Computed values

With r²SCANh, we obtain for Ag2Ta4O11 [R-3c] (remark: without LO-TO splitting) a highest phonon wavenumber at q = 0 (without LO–TO splitting) of 896 1/cm.